Calculated properties

Y2AgGa3 in P63/mmc; r2SCAN; volume 20.8 Å³/atom